Simulation summary

r2SCAN meta-GGA gives V_Te^{0} (site 2 of 4) in MgCd5S2Te4 in P1, no. 1 (24 atoms per supercell, pure elements as reference) a formation energy E_f of 2.33 eV. r2SCAN meta-GGA gives a neutral Ru vacancy in TaRu2Fe in Fm-3m (32-atom cell, from the pure elements) a formation energy E_f of 2.32 eV. SevenNet-l3i5 (machine-learned potential) gives V_La^{0} in LaAuOS in Cmme, no. 67 (32 atoms per supercell, pure elements as reference) a formation energy E_f of 9.37 eV. DFT (PBEsol) gives Bi_Y^{0} (site 1 of 2) in Y8Sn5Bi in I-4, no. 82 (28 atoms per supercell, pure elements as reference) a formation energy E_f of 1.67 eV. MACE-MPA-0 (machine-learned potential) gives As_S^{0} (site 1 of 2) in La4GeAsS2 in P2/m, no. 10 (32 atoms per supercell, pure elements as reference) a formation energy E_f of 1.48 eV. MACE-MPA-0 (machine-learned potential) gives V_Ge^{0} (next to 3 Mo, 5 Si and 2 W) in WMo2Ge3Si3 in Cm, no. 8 (27 atoms per supercell, pure elements as reference) a formation energy E_f of 1.57 eV. DFT (PBEsol) gives a neutral Sr vacancy (next to 8 Ag and 4 Si) in SrAgSi in I-4m2 (30-atom cell, from the pure elements) a formation energy E_f of 3.21 eV. r2SCAN meta-GGA gives a neutral Ge vacancy (next to 4 Ni and 4 Pt) in Pt3Ni3Ge4 in Amm2 (30-atom cell, from the pure elements) a formation energy E_f of 1.63 eV. SG4 predicts that a neutral Se interstitial in Cd8Se7Te in Pm (32-atom cell, from the pure elements) (remark: doubtful: it includes the strain energy of another functional's geometry) has a formation energy E_f of 1.11 eV. HSE06 hybrid DFT gives Cu_Pt^{0} (next to 4 Cu and 8 Pt) in ZrPt6Cu in P4/mmm, no. 123 (32 atoms per supercell, pure elements as reference) (remark: doubtful: it includes the strain energy of another functional's geometry) a formation energy E_f of 0.07 eV. r2SCAN meta-GGA predicts that Nb_Ta^{0} (site 4 of 4) in Ta8Nb5 in P-1, no. 2 (supercell of 26 atoms, under tantalum-rich conditions) has a formation energy E_f of 0.00 eV. SevenNet-l3i5 (machine-learned potential) predicts that V_As^{0} in K3Au3As2 in R-3m, no. 166 (32 atoms per supercell, pure elements as reference) has a formation energy E_f of 1.50 eV. HSE06 hybrid DFT gives V_Hg^{0} (site 1 of 2) in Hg2Zn5S6Te in R3m, no. 160 (42 atoms per supercell, pure elements as reference) (remark: doubtful: it includes the strain energy of another functional's geometry) a formation energy E_f of 2.56 eV. r2SCAN meta-GGA gives B_i^{0} in Pd3Pb2Te2 in Pmmn, no. 59 (28 atoms per supercell, pure elements as reference) a formation energy E_f of 1.82 eV. r2SCAN meta-GGA gives V_La^{0} in LuLaO2 in R-3m, no. 166 (28 atoms per supercell, pure elements as reference) a formation energy E_f of 1.18 eV. MACE-MPA-0 (machine-learned potential) predicts that O_i^{0} in AcZnPO in R-3m, no. 166 (32 atoms per supercell, pure elements as reference) (remark: doubtful) has a formation energy E_f of -2.46 eV. HSE06 hybrid DFT gives a neutral O interstitial in Sr2Au6Zn3 in R-3c (44-atom cell, from the pure elements) (remark: doubtful: it includes the strain energy of another functional's geometry) a formation energy E_f of -1.21 eV. DFT (PBEsol) predicts that V_H^{0} in Cs3H2F in P-3m1, no. 164 (24 atoms per supercell, pure elements as reference) has a formation energy E_f of 0.90 eV. HSE06 hybrid DFT gives V_O^{0} (5-fold site) in Cd6SnO8 in Fm-3m, no. 225 (30 atoms per supercell, pure elements as reference) (remark: doubtful: it includes the strain energy of another functional's geometry) a formation energy E_f of 3.53 eV. DFT-LDA predicts that C_i^{0} in Hf2Pd9Bi in P4/mmm, no. 123 (24 atoms per supercell, pure elements as reference) (remark: doubtful: it includes the strain energy of another functional's geometry) has a formation energy E_f of 2.48 eV. PET-OMat-S (machine-learned potential) predicts that a neutral Cu-on-Si antisite in Cu2MnSiS4 in I-42m (32-atom cell, from the pure elements) has a formation energy E_f of 1.68 eV. DFT-LDA predicts that Se_Te^{0} (next to 3 Ge) in ordered Sn0.4Ge0.6Se0.4Te0.6 in R3m, no. 160 (40 atoms per supercell, pure elements as reference) (remark: doubtful: it includes the strain energy of another functional's geometry) has a formation energy E_f of -0.09 eV. r2SCAN meta-GGA predicts that a neutral Co vacancy (site 2 of 2) in MoRu4Co3 in Cmm2 (32-atom cell, from the pure elements) (remark: doubtful) has a formation energy E_f of 2.41 eV. PET-OMat-S (machine-learned potential) predicts that Ru_i^{0} in La9Ru4In5 in I4/mmm, no. 139 (36 atoms per supercell, pure elements as reference) has a formation energy E_f of 0.60 eV. PET-MAD-S 1.6 (machine-learned potential) predicts that V_Pt^{0} in TaPt2 in Immm, no. 71 (supercell of 27 atoms, under tantalum-rich conditions) has a formation energy E_f of 1.35 eV. r²SCAN+rVV10 gives Ni_Sb^{0} in Ni9SiSb2 in P4/mmm, no. 123 (48 atoms per supercell, pure elements as reference) a formation energy E_f of 0.66 eV. MACE-MPA-0 (machine-learned potential) gives a neutral Ni vacancy (12-fold site) in Ni7GaP2 in I4/mmm (50-atom cell, from the pure elements) a formation energy E_f of 0.96 eV. HSE06 hybrid DFT predicts that V_Hf^{0} (site 3 of 3) in Hf3MoC2Si2 in P3m1, no. 156 (32 atoms per supercell, pure elements as reference) (remark: doubtful: it includes the strain energy of another functional's geometry) has a formation energy E_f of 5.07 eV. r2SCAN meta-GGA gives a neutral Sn-on-Ge antisite (site 6 of 7) in SnGe13 in Imm2 (28-atom cell, Ge-rich) a formation energy E_f of -0.01 eV. r²SCAN+rVV10 predicts that Vac_Te^{0} (site 3 of 4) in Mo3VTe8 in Pmm2, no. 25 (24 atoms per supercell, pure elements as reference) (remark: doubtful) has a formation energy E_f of 2.36 eV. r2SCAN meta-GGA predicts that V_Sr^{0} (site 1 of 7) in ordered Ba0.0625Sr0.9375 in P4/mmm, no. 123 (supercell of 32 atoms, under strontium-rich conditions) has a formation energy E_f of 1.17 eV. r2SCAN meta-GGA predicts that a neutral Na vacancy (site 1 of 2) in Na2AgSbCl6 in R3 (40-atom cell, from the pure elements) has a formation energy E_f of 3.81 eV.